Simulation summary

Crystal; Space group; Case; Functional; Remark; Result
Zr9Mo4B; P63/mmc; (10-10) surface; RPBE; on the first side of (10−10), with the saddle 0.11 eV below the gas; barrier to splitting gaseous NH3 in RPBE 0.00 eV
NdCoC2; Cc; (010) surface; RPBE; on (010), nearest to Co; "barrier to splitting gaseous NH3 in RPBE 0.12 eV; barrier to splitting adsorbed NH3 in RPBE 0.65 eV; transition-state energy for splitting NH3 in RPBE 0.12 eV; energy of NH3's fragments side by side in RPBE -0.62 eV"
MgZrGa2; P4/mmm; (111) surface; RPBE; on (111), N next to Mg and Zr, H to Ga and Zr; "barrier to splitting gaseous NH3 in RPBE 0.50 eV; barrier to splitting adsorbed NH3 in RPBE 1.11 eV; transition-state energy for splitting NH3 in RPBE 0.5 eV"
Sc2InSe; P63/mmc; (10-10) surface; RPBE; on (10−10), next to Sc; "barrier to splitting gaseous NH3 in RPBE 0.26 eV; barrier to splitting adsorbed NH3 in RPBE 0.99 eV; transition-state energy for splitting NH3 in RPBE 0.262 eV"
BaSrSb3; Pnna; (101) surface; RPBE; on (101), N next to Ba and Sr, H to Sb and Sr; "barrier to splitting gaseous NH3 in RPBE 0.78 eV; barrier to splitting adsorbed NH3 in RPBE 1.38 eV; transition-state energy for splitting NH3 in RPBE 0.784 eV"